Simulation summary

Task: estimate the PBE0-D3(BJ)/SMD//B3LYP-D4 result for the aqueous cleavage of the Si-O bond of SiF3-OSiH3 (a cluster model of SiO2) by F⁻ (3 further explicit waters, etchant at 1 mol/L, associative path) (remark: this method missed its lab check; no saddle was found, so a constrained structure stands in for it; in ωB97M-V/SMD it lies below a neighboring minimum, so is no barrier from that side).
Answer: Gibbs free energy change at 25 °C from the separated reactants to transition state 1 (Si-F bond-forming step) 30.9 kJ mol⁻¹

Task: estimate the PBEsol on rescaled r2SCAN geometries (VASP) result for interstitial Na at the intrinsic stacking fault on (111) in AlP (F-43m) (charge +1) (remark: not checked against measurements; uncertain by about 0.005 eV from the potential step across the fault).
Answer: minimum segregation energy over sites in the planar fault, for the side of the polar fault on which the defect has the lower energy, negative if bound to the fault -0.573 eV

Task: estimate the r2SCAN+rVV10 result for an isolated slab of 6 cation layers cleaved from bulk rutile TiO2 (P42/mnm) along the (100) plane (2×2 slab, coverage of 8 H2O per 54 Å² on each face) (remark: not checked against measurements).
Answer: cation-plane spacing d(1–2), numbered from the outermost plane, mean of top and bottom 2.285 Å, cation-plane spacing d(2–3), numbered from the outermost plane, mean of top and bottom 2.314 Å and cation-plane spacing d(3–4), numbered from the outermost plane, mean of top and bottom 2.281 Å

Task: estimate the rev-vdW-DF2 result for Al–ligand bond scission in Al(CH3CH(CH2)CH3)3* giving Al(CH3CH(CH2)CH3)2* + CH3CH(CH2)CH3* on the Al/Sc termination of Al3Sc(111) (remark: this method puts whole depositions too far uphill).
Answer: reaction energy at infinite separation of the adsorbed species -0.43 eV

Task: estimate the r2SCAN+rVV10 result for a Cl atom (bonded to Si of the surface) of reacted BCl3 (split into BCl2 (on Si) and Cl (on Si)) on clean Si(100)-p(2×2) with buckled dimers (adsorbed at an areal density of 0.85/nm²) (remark: other products may be lower).
Answer: Cl–Si(surf) bond length 2.08 Å and vertical offset Δz from the highest non-H atom of the pre-adsorption surface 1.6 Å

Task: estimate the HSE06 hybrid DFT result for interstitial F next to interstitial H in InGaZnO4 (P2/m) (with its cations ordered, in its lowest form at each charge) (remark: not checked against measurements).
Answer: lowest eigenvalue of the elastic dipole tensor in charge state 0 (positive for lattice expansion) 9.6 eV, P_2 (q = 0), elastic dipole tensor eigenvalue with P_1 ≤ P_2 ≤ P_3 (positive for expansion) 17.5 eV and highest principal component of the elastic dipole tensor, P_max (charge state 0, positive for expansion of the host) 19.0 eV

Task: estimate the DD-PBE0 on HSE06 geometries result for the Fe_In defect in bixbyite indium sesquioxide (No. 206) (charge 0, spin 5/2, on the In site with 6 O at a mean 2.19 Å, about C2 symmetry, nucleus: In with 6 O at 2.17 to 2.21 Å, 3.8 Å from the atom with the most spin, mean of 2 alike).
Answer: indium-115 quadrupole coupling constant eQV_zz/h 149 MHz and atomic spin population (Voronoi partitioning) 0.002 electrons

Task: estimate the r2SCAN+rVV10//rev-vdW-DF2 result for the reaction MoH2Cp2* → MoH2(Cp)* + (Cp)* on Mo(110) precovered with 11.4 H per nm² (surface cell area 1.75 nm²) (remark: the same calculation in rev-vdW-DF2 missed its lab check on clean surfaces' barriers; the clean surface was searched harder than the layer; the clean surface's value is doubtful).
Answer: transition-state energy relative to that on the clean surface, both referenced to the gas phase 0.98 eV

Q: What does ωB97M(2)//ωB97M-V give for the gas-phase reaction BH2(NMe2) → BH3 + MeN=CH2 (remark: not checked against measurements; the saddle lies below the separated products)?
A: The single-step barrier height in enthalpy at 298 K is 235.3 kJ mol⁻¹.

Q: What does B2GP-PLYP-D3(BJ)//ωB97X-D3(BJ) give for the gas-phase ion-pair formation e⁻ + Sc(MeCp)3 → Sc(MeCp)2⁺ + MeCp⁻ + e⁻ (remark: not checked against measurements)?
A: The thermochemical threshold E_th(0 K) is 6.49 eV.

Task: estimate the r2SCAN+rVV10 result for the P21/c monoclinic phase of ZrO2 with Ce dopants occupying 6.25% of cation sites (epitaxially strained to the (001) plane of the polar phase at +1% biaxial strain, in its own lowest-energy orientation, single Zr30Ce2O64 SQS) (remark: not checked against measurements).
Answer: shortest pseudocubic lattice parameter 5.139 Å, length of the middle pseudocubic axis 5.256 Å and length of the longest pseudocubic cell edge 5.341 Å

Q: What does r2SCAN with HSE06 band edges + a polaron self-interaction correction give for the Na_Ga defect in beta-gallia (4i site, CN = 6 (O), mean d = 1.99 Å) (remark: such peaks were too low in GaN)?
A: The emission peak energy for radiative electron capture in charge state -1 is 1.23 eV.

Q: What does RPBE ΔSCF on r2SCAN+rVV10 geometries give for a C atom (in C4F6; bonded to 2 F and 2 C; one of 2 alike) of reacted octafluorocyclobutane (split into C4F6 (on Ti) and 2 × F (on Ti)) on bare, unpassivated (100) TiN (adsorbed at an areal density of 0.86/nm²) (remark: not checked against measurements; other products may be lower)?
A: The core-level C 1s binding-energy shift (relative to C bonded to 2 F and 2 C in gaseous C4F8, after adding the adsorbate-free surface's work function) is -3.28 eV.

Task: estimate the HSE06-D3(BJ)//r2SCAN+rVV10 result for a neutral P atom on As's site in clean GaAs(001)-β2(2×4) (2.55 nm² cell) (remark: r2SCAN+rVV10 missed its lab check).
Answer: segregation energy from the seventh atomic layer to the top atomic layer (negative if favourable) 0.26 eV, segregation energy from the seventh atomic layer to the third atomic layer (a fourfold site) (negative if favourable) -0.08 eV, segregation energy from the seventh atomic layer to the third atomic layer (a threefold site next to one anion) (negative if favourable) 0.29 eV and segregation energy from the seventh atomic layer to the fifth atomic layer (negative if favourable) -0.03 eV

Q: What does r2SCAN with HSE06 band edges give for the Fe_Ti defect in tetragonal perovskite barium titanium oxide (remark: the perfect host is probably unstable at 0 K; a charge may not be stable; such peaks were too low in GaN; this method missed its lab check on levels)?
A: The emission peak energy for radiative electron capture in charge state 0 is 0.86 eV.

Task: estimate the r2SCAN meta-GGA result for an O atom (bonded to 3 In and 1 Ga; 3.79 Å from the defect) at an O vacancy holding one H (charge +1; as H on metal; the missing O was bonded to 3 In; nearest metals In at 2.0 Å, In at 2.1 Å, In at 2.2 Å, In at 3.7 Å and In at 3.7 Å) in amorphous In-Ga-O with In:Ga = 3:1 (remark: not checked against measurements; a learned potential made the glass; without the cell's charged background, about 0.2 eV higher per unit of positive charge; with the core hole its sign may differ).
Answer: O 1s binding energy shift in the initial-state approximation, relative to the O mean in the pristine film 0.18 eV and initial-state oxygen 1s core-electron binding energy minus that of the same atom without the defect 0.04 eV

Q: What does RPBE//rev-vdW-DF2 give for the elementary step AlH* → Al* + H* on Al/Co-terminated CoAl(110)?
A: The activation barrier relative to the adsorbed reactant is 0.30 eV.

Task: estimate the r2SCAN+rVV10 result for one Rh atom on free-standing monolayer 1H-MoS2 with one S vacancy in the upper face, at 2% biaxial tension (where it lands from above, in a periodic sheet of 80 atoms).
Answer: E_HOMO vs. vacuum level on the side with the atom -5.77 eV and lowest unoccupied molecular orbital (LUMO) energy with respect to the vacuum on the atom's side of the sheet -5.25 eV

Task: estimate the r2SCAN meta-GGA result for interstitial H atom in the vicinity of the a-Al2O3/a-InGaZnO4 interface (depth of 2.2 Å in amorphous InGaZnO4 from interface 2, 1 O neighbor(s) in charge state +1, 1 In neighbor(s) in charge state -1) (remark: one site in one model; one charge is only metastable; the glass itself may hold the carrier; the same calculation in HSE06 missed its lab check).
Answer: ε(+1/-1) − E_VBM, a-InGaZnO4 2.47 eV

Q: What does LAK on r2SCAN geometries give for an O atom (bonded to 2 Ga and 1 Zn at 1.87 to 2.05 Å) in amorphous In-Ga-Zn-O (In:Ga:Zn = 2:1:1) (quenched structure 4, no defects) (remark: such values missed their lab check; a learned potential made the glass)?
A: The ¹⁷O QCC (C_Q) is 4.36 MHz.

Task: estimate the scalar-relativistic PBE0 result for the isolated neutral Be–Tc diatomic system (lowest electronic state found, relative to the separated-atom limit) (remark: not checked against measurements).
Answer: pair potential V(r) at r = 0.8 Å 80.47 eV, pair potential V(r) at r = 0.9 Å 48.61 eV, pair potential V(r) at r = 1 Å 29.60 eV, pair potential V(r) at r = 1.1 Å 18.18 eV, pair potential V(r) at r = 1.2 Å 10.91 eV and pair potential V(r) at r = 1.3 Å 6.480 eV

Task: estimate the ωB97M-V//ωB97X-D3(BJ) result for the gas-phase dissociation CNMe⁻ (in loosely held pieces) → CH2NC + H⁻ (parent molecule: methyl isocyanide) (remark: not checked against measurements; the ion is at best metastable; a dipole-bound anion wouldn't show in this basis).
Answer: dissociation energy D_0 3.04 eV

Task: estimate the B2GP-PLYP-D3(BJ)//ωB97X-D3(BJ) result for the gas-phase dissociation Ge(SiMe3)Cl3 → GeCl3 + SiMe3 (remark: not checked against measurements).
Answer: BDE at 0 K 3.47 eV

Task: estimate the r2SCAN + T-matrix result for the Cl_C defect in 3C-carborundum (No. 216) (charge state +1) (remark: not checked against measurements; the defect's scattering is probably a little low; a weak resonance can come from the cell's size).
Answer: resonance frequency for phonon scattering 5.5 THz